Simulation summary

Formula & Symmetry & Method & Result \\
\hline
orthorhombic V$_2$Mn$_4$Si$_5$ & Ibam & r2SCAN & density ρ 5.71 g cm⁻³; formation energy ΔE$_{cp}$ relative to the most competing phases 5 meV atom⁻¹; cohesive energy 4.58 eV atom⁻¹; N(E$_F$) 0.53 per eV per atom \\
LiNi2Ga3O7 & C2/m & r2SCAN+U & density ρ 5.03 g cm⁻³; formation energy ΔE$_{cp}$ relative to the most competing phases 636 meV atom⁻¹; N(E$_F$) 0.03 per eV per atom \\
triclinic Ag$_2$InSbO$_6$ & P$\bar{1}$ & r2SCAN+rVV10 & density ρ 7.09 g cm⁻³; formation energy ΔE$_{cp}$ relative to the most competing phases 33 meV atom⁻¹; cohesive energy 4.00 eV atom⁻¹ \\
tetragonal Mn$_3$IrBe & P4mm & r2SCAN & density ρ 9.20 g cm⁻³; formation energy ΔE$_{cp}$ relative to the most competing phases 784 meV atom⁻¹; cohesive energy 3.71 eV atom⁻¹; N(E$_F$) 0.51 per eV per atom \\
orthorhombic ZnHf$_2$O$_5$ & Cmc2$_1$ & r2SCAN & density ρ 9.04 g cm⁻³; formation energy ΔE$_{cp}$ relative to the most competing phases 38 meV atom⁻¹; cohesive energy 6.77 eV atom⁻¹ \\
Nb2Rh2B3 & Pc & r2SCAN & density ρ 8.86 g cm⁻³; formation energy ΔE$_{cp}$ relative to the most competing phases 25 meV atom⁻¹; cohesive energy 6.71 eV atom⁻¹; N(E$_F$) 0.32 per eV per atom \\
monoclinic VSbP & Cm & r2SCAN+rVV10 & density ρ 5.96 g cm⁻³; formation energy ΔE$_{cp}$ relative to the most competing phases 131 meV atom⁻¹; cohesive energy 4.25 eV atom⁻¹; N(E$_F$) 0.49 per eV per atom \\
monoclinic Ba$_2$NiPdO$_5$ & C2/c & r2SCAN+U & density ρ 6.19 g cm⁻³; formation energy ΔE$_{cp}$ relative to the most competing phases 54 meV atom⁻¹ \\
orthorhombic Ca$_5$GeP$_2$ & Pnma & r2SCAN & density ρ 2.55 g cm⁻³; formation energy ΔE$_{cp}$ relative to the most competing phases 26 meV atom⁻¹; cohesive energy 3.71 eV atom⁻¹ \\
monoclinic Mn$_2$OF$_2$ & C2/c & r2SCAN+U & density ρ 4.33 g cm⁻³ \\
rhombohedral Y$_2$C$_3$Sb & R$\bar{3}$m & r2SCAN+rVV10 & density ρ 4.77 g cm⁻³; formation energy ΔE$_{cp}$ relative to the most competing phases 251 meV atom⁻¹; cohesive energy 6.20 eV atom⁻¹; N(E$_F$) 0.19 per eV per atom \\
monoclinic Ag$_4$ZnS$_3$ & Cc & r2SCAN+rVV10 & density ρ 6.37 g cm⁻³; formation energy ΔE$_{cp}$ relative to the most competing phases 59 meV atom⁻¹; cohesive energy 3.21 eV atom⁻¹ \\